Simulation summary

1. orthorhombic TaGaO4 (Pbcn): HSEsol ΔE_f -2.60 eV/atom
2. triclinic Mo2CuO7 (P-1): DFT (r2SCAN) theoretical direct band gap 1.09 eV
3. Eu2Si (Pnma): DFT (PBE) ΔE_f -0.49 eV/atom
4. monoclinic PtPb2I6 (P21/c): r²SCAN+rVV10 ΔE_f -0.48 eV/atom
5. monoclinic WV2Fe3O12 (Cc): r²SCAN+U total magnetic moment per atom 0.00 Bohr magnetons per atom
6. Ca2Ag (Pnma): DFT (r2SCAN) ΔE_f -0.22 eV/atom
7. β-FeNaO2, transition: Néel: r²SCAN+U fit to orders, Monte Carlo Néel point from a spin-model fit to magnetic orders 709 K [lab value: Néel temperature 723 K (β, weak ferromagnetism sets in at same temperature)]
8. cubic AlCaCsF6 (F-43m): r²SCAN0 theoretical direct band gap 10.77 eV, density 3.69 g/cm3, E_hull (compound itself excluded from the hull) 83 meV per atom
9. Li11Co6O18 (P1): r²SCAN+U density 4.18 g/cm3, E_hull (compound itself excluded from the hull) 49 meV per atom
10. tetragonal Be3S2O8Cl2 (I-42d): hybrid DFT (HSE06) theoretical direct band gap 7.46 eV, density 1.61 g/cm3, E_hull (compound itself excluded from the hull) 23 meV per atom
11. tetragonal spinel Cr2NiO4: r²SCAN+U ΔE_f -1.98 eV/atom [lab value: Cr2NiO4 (phase not stated): formation enthalpy -1374.1 kJ/mol (298 K)]
12. trigonal Ir2LiKTe4 (P-3m1): DFT (r2SCAN) incompressibility 53 GPa
13. MnPdTe (F-43m): r²SCAN+rVV10 total magnetic moment per atom 0.00 Bohr magnetons per atom
14. Ag2ZnGeS4 (Pmn21): hybrid DFT (HSE06) theoretical direct band gap 1.90 eV [lab value: Ag2ZnGeS4 (tetragonal, I-42m): band gap 2.5 eV]
15. Fr2NiPdF6 (P4/mmm): r²SCAN+U density 7.42 g/cm3, E_hull (compound itself excluded from the hull) 55 meV per atom
16. orthorhombic Ru2UY2 (Pbam): DFT (r2SCAN) (remark: the magnetic order is undecided) total magnetic moment per atom 0.24 Bohr magnetons per atom
17. Cs5(O2)2(OH)3·H2O (P1): hybrid DFT (HSE06) theoretical band gap 2.07 eV
18. monoclinic SnFeCu3S5 (Cm): DFT (r2SCAN) largest atom-resolved magnetic moment 3.39 μB, saturation magnetisation μ_0M_s 0.00 T, lowest energy among non-FM spin configurations, referenced to FM -195 meV per magnetic atom
19. tetragonal HgPbF4 (P4/mmm): DFT (r2SCAN) ΔE_f -2.09 eV/atom
20. tetragonal SrLi2SiS4 (I-42m): DFT (r2SCAN) electronic contribution to the dielectric constant from r2SCAN 4.37
21. rhombohedral Th3Lu2C (R-3m): DFT (r2SCAN) total magnetic moment per atom 0.00 Bohr magnetons per atom
22. hexagonal OsK2O4 (P-62m): DFT (r2SCAN) atomic volume 15.9 Å³ per atom
23. NaNdSe2 (R-3m): r²SCAN+rVV10 (remark: 4f moments left out) total magnetic moment per atom 0.00 Bohr magnetons per atom
24. monoclinic Nb2SeI6 (C2/c): r²SCAN+rVV10 density 5.19 g/cm3, E_hull (compound itself excluded from the hull) 8 meV per atom, E_coh 3.42 eV/atom